We ran DFT-HSE06 on monoclinic LiLu2NbO6 (space group P2_1/c, #14) (-0.8% isotropic strain within the (010) plane) (remark: doubtful) and found that its hole conductivity effective mass (directional harmonic mean) is 2.958 m_e.
We ran N12 on CsAuTe (space group Cmcm) and found that its hole conductivity effective mass (directional harmonic mean) is 0.703 m_e.
We ran HLE17 on cubic MgCoAl4O8 (space group F-43m, #216) and found that its hole conductivity effective mass (directional harmonic mean) is 4.067 m_e and its maximum site-projected spin moment is 2.617 Bohr magnetons.
We ran DFT-PBEsol on R-niobium pentoxide (-0.75% isotropic strain within the (100) plane) and found that its hole conductivity effective mass (directional harmonic mean) is 1.931 m_e, its strain energy E_s is 1.202 meV per atom and its ⟨σ_∥⟩ (tension positive) is -1.873 GPa.
We ran DFT-r2SCAN on orthorhombic ordered Sn0.1Si0.4Ge0.5 (space group Imm2, #44) and found that its hole conductivity effective mass (directional harmonic mean) is 0.129 m_e.
We ran DFT-r2SCAN on tetragonal Ba2CdN2 (space group I4/mmm, #139) (remark: doubtful) and found that its hole conductivity effective mass (directional harmonic mean) is 0.712 m_e.
We ran DFT-PBEsol on C2N2Se (space group Cmce) and found that its hole conductivity effective mass (directional harmonic mean) is 1.800 m_e.
We ran rev-vdW-DF2 on trigonal copper(I) phosphate (Cu3PO4) (space group P-3m1, #164) (remark: doubtful) and found that its hole conductivity effective mass (directional harmonic mean) is 2.518 m_e.
We ran GLLB-SC on monoclinic ZrMoWO8 (space group Cm, #8) (under uniaxial strain of -0.75% in the [010] direction) (remark: doubtful) and found that its hole conductivity effective mass (directional harmonic mean) is 2.416 m_e.
When triclinic C4H8N3O4As (space group P1, #1) (with the lattice vectors of C4H8N3O4P) is calculated with TASK (remark: doubtful), the hole conductivity effective mass (directional harmonic mean) is 5.468 m_e.
We ran DFT-PBEsol on monoclinic Cd4ZnS3Te2 (space group Cm, #8) (remark: doubtful) and found that its hole conductivity effective mass (directional harmonic mean) is 0.194 m_e.
When Mg4SSe2Te (space group Aem2) is calculated with DFT-r2SCAN (remark: doubtful), the hole conductivity effective mass (directional harmonic mean) is 0.690 m_e.